Calculated properties

We ran r²SCAN on HSE06 geometries on As on N's site in beta-Si3N4 (P63/m) (charge -1, spin 1/2, on the N site with 3 Si at a mean 1.74 Å, about C1 symmetry, nucleus: N with 3 Si at 1.71 to 1.76 Å, 1.76 Å from the atom with the most spin) (remark: this charge is never the stable one) and found that its integrated spin magnetization in the atom's Voronoi volume is 0.098 electrons. We ran rev-vdW-DF2 on loss of one H atom from adsorbed CH3O to the surface, forming HCHO* and H*, on Si-terminated NiSi2(111) (remark: the barrier may be too low, as DFT didn't follow the whole path) and found that its C-H bond length in the transition state (breaking bond) is 2.14 Å, its magnitude of the imaginary frequency at the transition state in the rigid-slab approximation is 285 cm-1, its net atomic Bader charges summed over the adsorbate in the transition state is -0.97 e and its zero-point energy contribution to the forward activation barrier is -0.19 eV.